Calculated properties

Q: What does r2SCAN with HSE06 band edges give for Al on Ti's site in NaCuTiS3 (space group Pnma) (remark: further charges may be stable)?
A: The unpaired electrons (charge 0) is 1 and the unpaired electrons (charge -1) is 0.00.

Q: What does r2SCAN+rVV10 with HSE06 band edges give for Se on W's site in W2MoSe6 (space group P-6m2)?
A: The unpaired electrons (charge 0) is 0.00, the unpaired electrons (charge -1) is 1 and the unpaired electrons (charge -2) is 0.00.

Task: estimate the r2SCAN+rVV10 with HSE06 band edges result for As on In's site in In2AsP (space group P-4m2) (remark: further charges may be stable).
Answer: unpaired electrons (charge +2) 0.00, unpaired electrons (charge +1) 1 and unpaired electrons (charge 0) 0.00

Q: What does r2SCAN with HSE06 band edges give for the point defect Va(Sr) in NASICON-type SrZr4(PO4)6 (remark: further charges may be stable)?
A: The unpaired electrons (charge -1) is 1 and the unpaired electrons (charge -2) is 0.00.